When tetragonal (P42/nmc) HfO2 with Gd on 12.5% of the cation sites, Ti on 6.25% of the cation sites and compensating vacancies on 3.12% of the O sites (stress-free, one quasi-random Hf26Gd4Ti2O62 cell) is calculated with DFT-LDA (remark: the same calculation in r2SCAN+rVV10 missed its lab check; the polar phase is strongly distorted; the tetragonal cell is distorted, and is tetragonal only on average; nearer to cubic than to tetragonal), the total energy relative to the ferroelectric orthorhombic phase (Pca21) is -38.4 meV per formula unit.
When Pbcn-phase Hf0.5Zr0.5O2 with In and Nb substituting 12.5% and 12.5% of the cations, respectively (stress-free, one quasi-random Hf12Zr12In4Nb4O64 cell) is calculated with HSE06 on r2SCAN+rVV10 geometries (remark: not checked against measurements), the total energy relative to the ferroelectric orthorhombic phase (Pca21) is -28.9 meV per formula unit.
We ran HSE06 on r2SCAN+rVV10 geometries on antipolar orthorhombic (Pbca) HfO2 with Y on 6.25% of the cation sites and compensating vacancies on 1.56% of the O sites, with the dopants filling adjacent cation planes in turn, normal to the polar phase's b axis (stress-free, Hf30Y2O63 cell) (remark: not checked against measurements) and found that its total energy relative to the ferroelectric orthorhombic phase (Pca21) is -11.2 meV per formula unit.
We ran GGA-PBEsol on P42/nmc tetragonal HfO2 containing 12.5% titanium on the metal sites (stress-free, one quasi-random Hf28Ti4O64 cell) (remark: the same calculation in r2SCAN+rVV10 missed its lab check; the tetragonal cell is distorted, and is tetragonal only on average) and found that its total energy relative to the ferroelectric orthorhombic phase (Pca21) is 37.6 meV per formula unit.
When antipolar orthorhombic (Pbca) ZrO2 with Sn on 6.25% of cation sites and uncompensated O vacancies on 1.56% of O sites (stress-free, one quasi-random Zr30Sn2O63 cell) is calculated with DFT-LDA (remark: not checked against measurements), the total energy relative to the ferroelectric orthorhombic phase (Pca21) is -8.4 meV per formula unit.
We ran DFT-LDA on Sn:HfO2, tetragonal P42/nmc, 6.25% cation-site substitution with 1.56% O-site vacancies that are not charge-compensated (stress-free, one quasi-random Hf30Sn2O63 cell) (remark: the same calculation in r2SCAN+rVV10 missed its lab check; the tetragonal cell is distorted, and is tetragonal only on average) and found that its total energy relative to the ferroelectric orthorhombic phase (Pca21) is 43.8 meV per formula unit.
We ran GGA-PBEsol on m-phase HfO2 (P21/c) containing indium at 3.12% and niobium at 3.12% of all cations (stress-free, one quasi-random Hf30InNbO64 cell) (remark: not checked against measurements) and found that its total energy relative to the ferroelectric orthorhombic phase (Pca21) is -57.4 meV per formula unit.
We ran r2SCAN meta-GGA on monoclinic (P21/c) HfO2 with La on 3.12% of the cation sites and F on 1.56% of the anion sites (stress-free, one quasi-random Hf31LaO63F cell) (remark: not checked against measurements) and found that its total energy relative to the ferroelectric orthorhombic phase (Pca21) is -52.8 meV per formula unit.
We ran DFT-LDA on m-phase ZrO2 (P21/c) containing indium at 6.25% and tantalum at 6.25% of all cations (stress-free, one quasi-random Zr28In2Ta2O64 cell) (remark: not checked against measurements) and found that its total energy relative to the ferroelectric orthorhombic phase (Pca21) is -32.8 meV per formula unit.
When tetragonal (P42/nmc) HfO2 with Pb on 9.38% of the cation sites and compensating vacancies on 4.69% of the O sites (stress-free, one quasi-random Hf29Pb3O61 cell) is calculated with HSE06 on r2SCAN+rVV10 geometries (remark: the same calculation in r2SCAN+rVV10 missed its lab check; the tetragonal cell is distorted, and is tetragonal only on average), the total energy relative to the ferroelectric orthorhombic phase (Pca21) is -15.7 meV per formula unit.
We ran DFT-LDA on monoclinic Hf0.5Zr0.5O2, space group P21/c, with Ti substituted on 6.25% of the cation sublattice (stress-free, one quasi-random Hf15Zr15Ti2O64 cell) (remark: not checked against measurements) and found that its total energy relative to the ferroelectric orthorhombic phase (Pca21) is -48.1 meV per formula unit.
When tetragonal (P42/nmc) HfO2 with Al on 3.12% of the cation sites and Nb on 3.12% of the cation sites (stress-free, one quasi-random Hf30AlNbO64 cell) is calculated with HSE06 on r2SCAN+rVV10 geometries (remark: the same calculation in r2SCAN+rVV10 missed its lab check), the total energy relative to the ferroelectric orthorhombic phase (Pca21) is 46.3 meV per formula unit.
When antipolar orthorhombic (Pbca) ZrO2 with Ce on 12.5% of the cation sites, with the dopants clustered on neighbouring sites (stress-free, Zr28Ce4O64 cell) is calculated with r2SCAN meta-GGA (remark: not checked against measurements), the total energy relative to the ferroelectric orthorhombic phase (Pca21) is -4.5 meV per formula unit.
We ran r2SCAN+rVV10 on the antipolar Pbca phase of Hf0.5Zr0.5O2 with 6.25% of the cations replaced by Gd, another 6.25% by Sc and 3.12% of the O atoms removed for charge compensation (stress-free, one quasi-random Hf14Zr14Gd2Sc2O62 cell) (remark: not checked against measurements; the polar phase is strongly distorted) and found that its total energy relative to the ferroelectric orthorhombic phase (Pca21) is -3.0 meV per formula unit.
We ran HSE06 on r2SCAN+rVV10 geometries on orthorhombic antipolar HfO2 (space group No. 61, Pbca) containing lanthanum on 6.25% and molybdenum on 3.12% of its cation sites (stress-free, one quasi-random Hf29La2MoO64 cell) (remark: not checked against measurements) and found that its total energy relative to the ferroelectric orthorhombic phase (Pca21) is -10.1 meV per formula unit.
When tetragonal (P42/nmc) HfO2 with La on 6.25% of the cation sites and compensating vacancies on 1.56% of the O sites (stress-free, one quasi-random Hf30La2O63 cell) is calculated with r2SCAN+rVV10 (remark: this method missed its lab check; the tetragonal cell is distorted, and is tetragonal only on average), the total energy relative to the ferroelectric orthorhombic phase (Pca21) is 32.9 meV per formula unit.
We ran r2SCAN+rVV10 on Pbcn-phase HfO2 with Sc and Nb substituting 6.25% and 6.25% of the cations, respectively (stress-free, one quasi-random Hf28Sc2Nb2O64 cell) (remark: not checked against measurements) and found that its total energy relative to the ferroelectric orthorhombic phase (Pca21) is 56.5 meV per formula unit.
When HfO2, tetragonal, S.G. P42/nmc, cation sites 12.5% Lu and 12.5% Nb (stress-free, one quasi-random Hf24Lu4Nb4O64 cell) is calculated with DFT-LDA (remark: the same calculation in r2SCAN+rVV10 missed its lab check), the total energy relative to the ferroelectric orthorhombic phase (Pca21) is 25.5 meV per formula unit.
We ran GGA-PBEsol on t-HfO2:Dy (P42/nmc) with 18.8% Dy on the cation sublattice and 4.69% charge-compensating V_O on the O sublattice (stress-free, one quasi-random Hf26Dy6O61 cell) (remark: the same calculation in r2SCAN+rVV10 missed its lab check; the polar phase is strongly distorted; the tetragonal cell is distorted, and is tetragonal only on average; nearer to cubic than to tetragonal) and found that its total energy relative to the ferroelectric orthorhombic phase (Pca21) is -49.7 meV per formula unit.
We ran GGA-PBEsol on P42/nmc-phase HfO2 whose cation sites are 6.25% Nb and whose anion sites are 3.12% N (stress-free, one quasi-random Hf30Nb2O62N2 cell) (remark: the same calculation in r2SCAN+rVV10 missed its lab check; the tetragonal cell has distorted in this method) and found that its total energy relative to the ferroelectric orthorhombic phase (Pca21) is 63.7 meV per formula unit.
When La-doped m-HfO2 (P21/c, 6.25% cation substitution, 1.56% of O sites vacant for charge compensation, dopants filling successive cation planes normal to the polar-phase c axis) (stress-free, Hf30La2O63 cell) is calculated with DFT-LDA (remark: not checked against measurements), the total energy relative to the ferroelectric orthorhombic phase (Pca21) is -17.4 meV per formula unit.
When gadolinium–silicon co-doped tetragonal HfO2 (P42/nmc), on 6.25% and 3.12% of cation sites respectively, with 1.56% of O sites vacant as compensation (stress-free, one quasi-random Hf29Gd2SiO63 cell) is calculated with r2SCAN meta-GGA (remark: the same calculation in r2SCAN+rVV10 missed its lab check; the tetragonal cell is distorted, and is tetragonal only on average), the total energy relative to the ferroelectric orthorhombic phase (Pca21) is -9.9 meV per formula unit.
We ran HSE06 on r2SCAN+rVV10 geometries on Ce-doped Pbcn HfO2 (3.12 cat.% Ce) (stress-free, one quasi-random Hf31CeO64 cell) (remark: not checked against measurements) and found that its total energy relative to the ferroelectric orthorhombic phase (Pca21) is -2.5 meV per formula unit.
We ran HSE06 on r2SCAN+rVV10 geometries on silicon-doped tetragonal HfO2 (P42/nmc) at 6.25% cation substitution, dopants stacked in consecutive adjacent cation planes normal to the polar structure's c axis (stress-free, Hf30Si2O64 cell) (remark: the same calculation in r2SCAN+rVV10 missed its lab check; the tetragonal cell is distorted, and is tetragonal only on average) and found that its total energy relative to the ferroelectric orthorhombic phase (Pca21) is -13.9 meV per formula unit.